| Compound | Symmetry | Method | Remark | Bulk over shear modulus | Longitudinal sound speed [km/s] | Transverse sound speed [km/s] | Mean sound speed [km/s] | Debye temperature [K] | Minimum lattice thermal conductivity [W/(m K)] |
|---|---|---|---|---|---|---|---|---|---|
| calcium iridium silicide CaIr2Si | I41/amd | r2SCAN | metallic, and in good metals electrons carry most of the heat | 2.48 | 4.84 | 2.47 | 2.77 | 315 | 0.79 |
| nickel platinum silicide NiPt2Si2 | P-1 | r2SCAN | metallic, and in good metals electrons carry most of the heat | 4.45 | 4.67 | 1.94 | 2.20 | 270 | 0.81 |
| hafnium manganese phosphide Hf2Mn12P7 | P-6 | r2SCAN | metallic, and in good metals electrons carry most of the heat | 1.15 | 5.42 | 3.43 | 3.78 | 480 | 1.2 |
| MgO21P6Ta2 | P21/c | r2SCAN | - | 0.78 | 5.22 | 3.59 | 3.91 | 491 | 1.2 |
| Zr8Fe2Zn | C2/m | r2SCAN | metallic, and in good metals electrons carry most of the heat | 2.75 | 4.46 | 2.21 | 2.48 | 272 | 0.67 |
| CuAgZn4 | P4/mmm | r2SCAN | metallic, and in good metals electrons carry most of the heat | 3.98 | 4.15 | 1.80 | 2.04 | 252 | 0.74 |
| Sr2Au2Bi intermetallic | Cmmm | r2SCAN+rVV10 | metallic, and in good metals electrons carry most of the heat | 2.15 | 2.95 | 1.58 | 1.76 | 173 | 0.37 |
| C8H10N14O4 | P-1 | r2SCAN+rVV10 | - | 2.16 | 4.04 | 2.16 | 2.41 | 340 | 1.0 |
| ScAu6Si2 | P4/mmm | r2SCAN | metallic, and in good metals electrons carry most of the heat | 6.71 | 3.48 | 1.23 | 1.39 | 160 | 0.49 |
| Zn2VO4 | C2/m | r2SCAN+U | - | 1.56 | 5.07 | 2.98 | 3.30 | 449 | 1.3 |
| CrSnAsO6 | P42nm | r2SCAN+U | - | 1.89 | 7.96 | 4.44 | 4.94 | 675 | 2.0 |
| Sc3Hf2Al3 intermetallic | Immm | r2SCAN | metallic, and in good metals electrons carry most of the heat | 2.09 | 4.98 | 2.69 | 3.00 | 328 | 0.78 |
| barium nickel nitride BaNiN | Pnma | r2SCAN | - | 2.34 | 4.08 | 2.13 | 2.38 | 262 | 0.63 |
| C14H14MnN10 | P-1 | r2SCAN+rVV10 | - | 3.42 | 3.78 | 1.73 | 1.95 | 272 | 0.88 |
| Fr2KBiF6 | Fm-3m | r2SCAN | - | 2.09 | 2.98 | 1.61 | 1.80 | 190 | 0.43 |
| Ag4F3S2 | C2/c | r2SCAN | metallic, and in good metals electrons carry most of the heat | 8.88 | 3.43 | 1.07 | 1.22 | 145 | 0.49 |